crystal, symmetry, system, method, remark, result
NbNaCs2Se4, "I-42m, #121", -, SevenNet-0 (machine-learned potential), -, wavenumber of the lowest-lying optical phonon at the Brillouin zone centre (negative if imaginary) 28.27 cm^-1
Al2GaP3, "P3m1, #156", -, HSE06 hybrid DFT, -, calculated band gap 2.26 eV
Tl2HSBr, "P21/m, #11", +1% uniaxial strain along [100], DFT (PBEsol), -, "wavenumber of the lowest-lying optical phonon at the Brillouin zone centre (negative if imaginary) 25.88 cm^-1; orientationally averaged electronic relative permittivity ε_r,∞ 7.113; directionally averaged long-wavelength refractive index 2.667"
Rh2NiTi3, "P4/mmm, #123", -, DFT (PBEsol), -, heat of formation -0.62 eV/atom
magnesium hexafluorostannate, "C2/m, #12", -, r2SCAN meta-GGA, -, average volume per atom 14.2 Å3/atom
A15 PtNb3, -, -, MS0, -, heat of formation -0.50 eV/atom
TiSi3C4, "P3m1, #156", at 7.5 GPa, mBEEF, -, calculated band gap 1.35 eV
ZnNa4As2, "R-3m, #166", -, HSE06 hybrid DFT, -, unit-cell edge length a 5.108 Å; length of lattice vector c 25.30 Å; ρ_calc 2.676 g/cc; average distance from each atom to its closest neighbor 2.698 Å; average nearest-neighbor distance for arsenic atoms 2.301 Å
RhFr2F5, "P4/mmm, #123", -3% biaxial strain in the (001) plane, DFT-LDA, -, magnetic moment 0.04 μ_B/atom
Sn2ZrTiP2, "P4mm, #99", -, r2SCAN meta-GGA, without LO-TO splitting, highest phonon wavenumber at q = 0 (without LO–TO splitting) 300 cm^-1
PdV, "P2/m, #10", -, DFT (PBEsol), -, Voigt–Reuss–Hill shear modulus 108.2 GPa; E_VRH 279.4 GPa; Poisson's ratio from the Hill-averaged bulk and shear moduli 0.291; longitudinal wave velocity of the polycrystalline aggregate 6.184 km s⁻¹; isotropic aggregate V_S 3.358 km s⁻¹; elastic Debye temperature θ_D 467.1 K
In2Zn2NiPdNb2, "P-4m2, #115", -, vdW-DF-cx, -, heat of formation 0.01 eV/atom
SrRb2Se2O8, "R-3m, #166", -, DFT (PBEsol), -, average electron effective mass 0.50 m_e
TiP2O6F2, "P-3m1, #164", +1.5% biaxial strain in the (0001) plane, r²SCAN+D3(BJ), -, average volume per atom 12.7 Å3/atom
InAl5PAs5, Pmm2, at 2 GPa, r2SCAN meta-GGA, without LO-TO splitting, highest phonon wavenumber at q = 0 (without LO–TO splitting) 428 cm^-1
V2Al, I4/mmm, -, HSE06 hybrid DFT, -, heat of formation -0.27 eV/atom
IrPdCuGa, F-43m, +2% biaxial strain in the (001) plane, rev-vdW-DF2, -, density of states N(E) averaged over approximately E_F ± 0.2 eV 0.340 states/eV per atom; average Fermi velocity 5.845 10⁵ m/s; strain energy E_s 6.034 meV atom⁻¹; half-trace of the in-plane stress tensor (compression negative) 3.513 GPa
Mo2Co3Ni, P-6m2, -, AM05, doubtful: it includes the strain energy of another functional's geometry, heat of formation 0.21 eV/atom
SnAg2Ba, "R-3m, #166", -, DFT (PBEsol), -, heat of formation -0.34 eV/atom
SbRh3, "Pm-3m, #221", "+2.4% biaxial strain in the (001) plane, other dimensions held", r2SCAN meta-GGA, -, wavenumber of the lowest-lying optical phonon at the Brillouin zone centre (negative if imaginary) 91.90 cm^-1
LaNaOS, P4/nmm, -, r2SCAN meta-GGA, -, average volume per atom 19.9 Å3/atom
MoHfS2Te2, "P3m1, #156", -, r²SCAN+rVV10, -, heat of formation -0.86 eV/atom
Ni4CaO8, "R-3m, #166", -1.5% uniaxial strain along [0001], r2SCAN meta-GGA, without LO-TO splitting, highest phonon wavenumber at q = 0 (without LO–TO splitting) 642 cm^-1
tetraindium tritelluride, "R-3m, #166", -, mTASK, -, density of states N(E) averaged over approximately E_F ± 0.2 eV 0.399 states/eV per atom